Q: What does r2SCAN meta-GGA give for an interstitial O2 molecule in 5:1:3 amorphous In-Ga-Zn oxide (ratio In:Ga:Zn) (site beside a cavity, triplet O2 when q = 0, no metal–O bond at either end) (remark: a learned potential made the glass; not checked against measurements, and a related check on crystals missed; one site in one model; includes a lasting rearrangement of the glass)?
A: The correlation energy U including structural relaxation is 0.30 eV.

Q: What does HSE06 (relaxed in HSE06) give for STHs (O-O peroxide defect, q = +2) in a-In-Ga-O (In/Ga = 1/2) (on atoms at most a few Å from an O site at the VB maximum, starting bond distances to Ga/In/In = 1.87/2.02/2.05 Å) (remark: a learned potential made the glass; not checked against measurements, and a related check on crystals missed; one site in one model)?
A: The correlation energy U including structural relaxation is -1.10 eV.

Q: What does HSE06 hybrid DFT give for O2 as a molecular interstitial in a low-density model of amorphous InGaZnO4 at 5.53 g/cm³ (site beside a cavity, triplet O2 when q = 0, no metal–O bond at either end) (remark: a learned potential made the glass; not checked against measurements, and a related check on crystals missed; one site in one model)?
A: The correlation energy U including structural relaxation is -0.44 eV.

Task: estimate the HISS result for H_i near the Al2O3/Al0.25Ga0.75N(0001) interface (4.6 Å into the Al0.25Ga0.75N from interface 1, the Ga face, (0001), of Al0.25Ga0.75N against Al2O3, bonded to 1 N at charge +1, bonded to 1 Al + 2 Ga at charge -1) (remark: one site in one model; the H stays a proton, with its electrons on the stack's own atoms; its depth differs with its charge; the same calculation in HSE06 missed its lab check).
Answer: effective correlation energy U for defect charge q = 0 -1.79 eV

Task: estimate the TASK result for N-vacancy defect near the interface between Al2O3 and GaN(0001) (in GaN, 6.2 Å from interface 2 (GaN (000-1), N face, against Al2O3), 4 Ga neighbours) (remark: one site in one model; the same calculation in HSE06 missed its lab check).
Answer: effective correlation energy U for defect charge q = +2 -0.16 eV, effective correlation energy U for defect charge q = +1 2.82 eV and effective correlation energy U for defect charge q = 0 0.09 eV

Task: estimate the HSE06 hybrid DFT result for O2 as a molecular interstitial in an amorphous Ga2O3 matrix (site beside a cavity, triplet O2 when q = 0, no metal–O bond at either end) (remark: a learned potential made the glass; not checked against measurements, and a related check on crystals missed; one site in one model).
Answer: correlation energy U including structural relaxation 0.01 eV

Task: estimate the HISS result for a vacant N site near the interface of Si3N4 on both polar faces of Al0.25Ga0.75N (amorphous Si3N4 on Al0.25Ga0.75N(000-1) (N face), interface no. 2, 1.4 Å from the interface into the Si3N4, site with 3 Si nearest neighbours) (remark: one site in one model; not converged with the cell's size; the same calculation in HSE06 missed its lab check).
Answer: effective correlation energy U for defect charge q = 0 -1.08 eV

Task: estimate the HSE06 hybrid DFT result for a Ge3≡Ge• dangling bond near the GeO2/Ge(111) interface (1.0 angstroms inside the germanium from interface 1) (remark: one site in one model; this method failed its lab check on Si and SiC).
Answer: effective correlation energy U for defect charge q = 0 0.36 eV

Task: estimate the HISS result for an interstitial O2 molecule in amorphous In-Ga-Zn oxide (In:Ga:Zn = 2:1:3) (at a site beside a void where it rests at charge 0 as a triplet O2 molecule, with O bonded to Zn at 2.29 Å, and O bonded to In at 2.55 Å) (remark: a learned potential made the glass; not checked against measurements, and a related check on crystals missed; one site in one model; includes a lasting rearrangement of the glass).
Answer: correlation energy U including structural relaxation 0.06 eV

Q: What does r2SCAN meta-GGA give for an O vacancy near the interface of SiO2 on Si0.75Ge0.25(110) strained to Si (5.5 Å into the amorphous SiO2 from interface 2, at a site bonded to 2 Si) (remark: one site in one model; not converged with the cell's size; the same calculation in HSE06 missed its lab check)?
A: The effective correlation energy U for defect charge q = +1 is -1.14 eV.

Task: estimate the HSE06 hybrid DFT result for O at an interstitial site in amorphous In-Ga-Zn oxide (In:Ga:Zn = 3:2:1 at. ratio) (at a site where it rests at charge 0 as a peroxide ion, with O bonded to In at 2.14 Å, In at 2.14 Å, and O bonded to Zn at 1.96 Å, In at 2.24 Å, Zn at 2.30 Å) (remark: a learned potential made the glass; not checked against measurements, and a related check on crystals missed; a single hole may be bound too weakly; one site in one model).
Answer: correlation energy U including structural relaxation -0.14 eV

Q: What does r2SCAN meta-GGA give for N_O in amorphous Ga-Zn oxide (Ga:Zn = 1:5) (O site originally coordinated by four Zn atoms at 1.89, 1.94, 1.96 and 2.19 Å) (remark: a learned potential made the glass; not checked against measurements, and a related check on crystals missed; a single hole may be bound too weakly; one site in one model)?
A: The correlation energy U including structural relaxation is 0.37 eV.

Q: What does r2SCAN meta-GGA give for a vacant O site near the interface of SiO2 on both polar faces of GaN (amorphous SiO2 on GaN(000-1) (N face), interface no. 2, 4.8 Å from the interface into the SiO2, site with 2 Si nearest neighbours) (remark: one site in one model; a nearby site is lower; a lower state of another sort isn't counted; the same calculation in HSE06 missed its lab check)?
A: The effective correlation energy U for defect charge q = +1 is -0.41 eV.

Task: estimate the HISS result for missing O atom near the interface of amorphous SiO2 with amorphous InGaZnO4, atomistic model 2 (interface 1, depth 4.2 Å into a-InGaZnO4, 3 gallium neighbors) (remark: one site in one model; includes a wider rearrangement of the stack; not converged with the cell's size; a lower structure may be missing; the same calculation in HSE06 missed its lab check).
Answer: effective correlation energy U for defect charge q = +1 -1.19 eV

Task: estimate the HSE06 (relaxed in HSE06) result for an interstitial O2 molecule in 4:1:1 amorphous In-Ga-Zn oxide (ratio In:Ga:Zn) (site bordering a void, molecular O2 with S = 1 for q = 0, O–Zn bond length 2.33 Å, other O without metal bonds) (remark: a learned potential made the glass; not checked against measurements, and a related check on crystals missed; one site in one model).
Answer: correlation energy U including structural relaxation -0.14 eV

Task: estimate the HISS result for H interstitial near the o-Hf0.5Zr0.5O2(100)/a-SiO2 interface (within amorphous SiO2, 0.9 Å off interface 1, attached to 1 O in charge state q = +1, to 1 Si in charge state q = -1) (remark: one site in one model; the H stays a proton, with its electrons on the stack's own atoms; the same calculation in HSE06 missed its lab check).
Answer: effective correlation energy U for defect charge q = 0 -3.00 eV